{"formula": "one nickel atom on an unsupported 1T-ZrS2 monolayer with two sulfur vacancies, one on each side, at the closest possible distance", "case": "at its landing site", "xc": "r2SCAN+rVV10", "remark": "the spin state depends on the k-mesh", "Hirshfeld atomic spin moment, Ni [Bohr magnetons]": 0.02, "net magnetic moment (spin) [Bohr magnetons]": 2}